the aqueous conversion of [Ta(C9H6NO)(OH)4] (distorted octahedral, singlet, ligand bound by 1 phenolic O and 1 ring N) to [TaO(C9H6NO)(OH)2] (square pyramidal, singlet, ligand bound by 1 phenolic O and 1 ring N), balanced by liquid water; ligand, in any protonation state: 8-hydroxyquinolinate | ωB97M-V/SMD//B3LYP-D4 with no outer waters (remark: not checked against measurements) | standard Gibbs energy change at 25 °C: 22.2 kJ/mol
aqueous conversion of [Ce(H2PO4)2(H2O)7]²⁺ (tricapped trigonal prismatic, singlet, ligand bound by 2 phosphoryl O, protonated at phosphoryl O ×4) to [Ce(H2PO4)2(H2O)6]²⁺ (square antiprismatic, singlet, ligand bound by 2 phosphoryl O, protonated at phosphoryl O ×4), balanced by liquid water; ligand, in any protonation state: phosphate | ωB97M-V/SMD//B3LYP-D4 with 12 explicit outer waters and a learned potential's vibrations (remark: not checked against measurements; unsure by about 10 kJ/mol) | standard Gibbs energy change at 25 °C: 39.0 kJ/mol
aqueous conversion of [Ti(C6H4O2)(H2O)4]⁺ (octahedral, doublet, ligand bound by 2 phenolic O) to [Ti(C6H5O2)(OH)(H2O)3]⁺ (octahedral, doublet, ligand bound by 1 phenolic O and 1 phenolic OH, protonated at coordinated phenolic O), balanced by liquid water; ligand, in any protonation state: catecholate | LC-ωPBE-D3(BJ)/SMD//B3LYP-D4 with no outer waters (remark: not checked against measurements) | standard Gibbs energy change at 25 °C: 6.7 kJ/mol
the aqueous conversion of [Ti(HPO4)2(OH)2(H2O)]²⁻ (distorted octahedral, singlet, ligand bound by 3 phosphoryl O, protonated at phosphoryl O ×2) to [Ti(HPO4)2(OH)2]²⁻ (octahedral, singlet, ligand bound by 4 phosphoryl O, protonated at phosphoryl O ×2), balanced by liquid water; ligand, in any protonation state: phosphate | ωB97M-V/SMD//B3LYP-D4 with no outer waters (remark: not checked against measurements) | standard Gibbs energy change at 25 °C: -10.5 kJ/mol
aqueous conversion of [In(C3H4N2)2(OH)(H2O)3]²⁺ (octahedral, singlet, ligand bound by 2 ring N, protonated at ring N ×2) to [In(C3H4N2)2(OH)(H2O)2]²⁺ (trigonal bipyramidal, singlet, ligand bound by 2 ring N, protonated at ring N ×2), balanced by liquid water; ligand, in any protonation state: pyrazole | LC-ωPBE-D3(BJ)/SMD//B3LYP-D4 with no outer waters (remark: not checked against measurements) | standard Gibbs energy change at 25 °C: 15.8 kJ/mol
the aqueous conversion of [Cd(CH2N5)2(H2O)4] (distorted octahedral, singlet, ligand bound by 2 ring N) to [Cd(CH2N5)2(H2O)3] (trigonal bipyramidal, singlet, ligand bound by 2 ring N), balanced by liquid water; ligand, in any protonation state: 5-aminotetrazolate | LC-ωPBE-D3(BJ)/SMD//B3LYP-D4 with no outer waters (remark: not checked against measurements) | standard Gibbs energy change at 25 °C: -5.9 kJ/mol
aqueous conversion of [Ga(C2H3O2)3(H2O)3] (octahedral, singlet, ligand bound by 3 carboxyl O) to [Ga(C2H3O2)3(H2O)] (octahedral, singlet, ligand bound by 5 carboxyl O), balanced by liquid water; ligand, in any protonation state: acetate | ωB97M-V/SMD//B3LYP-D4 with no outer waters (remark: not checked against measurements) | standard Gibbs energy change at 25 °C: -2.8 kJ/mol
aqueous conversion of [Sn(HSO4)(SO4)(OH)(H2O)3] (octahedral, singlet, ligand bound by 2 sulfuryl O, protonated at sulfuryl O) to [Sn(SO4)2(H2O)4] (octahedral, singlet, ligand bound by 2 sulfuryl O), balanced by liquid water; ligand, in any protonation state: sulfate | r2SCAN-D4/SMD//B3LYP-D4 with no outer waters (remark: not checked against measurements) | standard Gibbs energy change at 25 °C: 4.3 kJ/mol
aqueous conversion of [Ce(C2H5O7P2)(H2O)6] (dodecahedral, doublet, ligand bound by 2 phosphoryl O, protonated at alcohol O and phosphoryl O) to [Ce(C2H5O7P2)(H2O)5] (capped trigonal prismatic, doublet, ligand bound by 2 phosphoryl O, protonated at alcohol O and phosphoryl O), balanced by liquid water; ligand, in any protonation state: 1-hydroxyethane-1,1-diphosphonate | ωB97M-V/SMD//B3LYP-D4 with no outer waters (remark: not checked against measurements) | standard Gibbs energy change at 25 °C: 2.8 kJ/mol
the aqueous conversion of [Hg(NO3)(OH)(H2O)2] (distorted seesaw, singlet, ligand bound by 1 O) to [Hg(NO3)(OH)] (linear, singlet, ligand bound by 1 O), balanced by liquid water; ligand, in any protonation state: nitrate | r2SCAN-D4/SMD//B3LYP-D4 with no outer waters (remark: not checked against measurements) | standard Gibbs energy change at 25 °C: -7.8 kJ/mol
aqueous conversion of [La(C3H2O4)2(H2O)7]⁻ (tricapped trigonal prismatic, singlet, ligand bound by 2 carboxyl O) to [La(C3H2O4)2(H2O)4]⁻ (dodecahedral, singlet, ligand bound by 4 carboxyl O), balanced by liquid water; ligand, in any protonation state: malonate | r2SCAN-D4/SMD//B3LYP-D4 with no outer waters (remark: not checked against measurements) | standard Gibbs energy change at 25 °C: -0.8 kJ/mol
aqueous conversion of [Hg(C2H3N3)2(H2O)3]²⁺ (distorted square pyramidal, singlet, ligand bound by 2 ring N, protonated at ring N ×2) to [Hg(C2H3N3)2(H2O)]²⁺ (T-shaped, singlet, ligand bound by 2 ring N, protonated at ring N ×2), balanced by liquid water; ligand, in any protonation state: 1,2,4-triazole | r2SCAN-D4/SMD//B3LYP-D4 with no outer waters (remark: not checked against measurements; a structure keeps a stray imaginary mode) | standard Gibbs energy change at 25 °C: -3.2 kJ/mol